Simulation summary

- cadmium silicon arsenide (CdSiAs2) (R3m, no. 160), +2.4% biaxial strain in the (0001) plane, other dimensions held: SCAN electronic density of states near the Fermi level (within about 0.2 eV) 0.233 states/eV per atom
- Mo3ZrNb2N6 (P3m1, no. 156): r2SCAN cell volume per atom 10.6 A^3/atom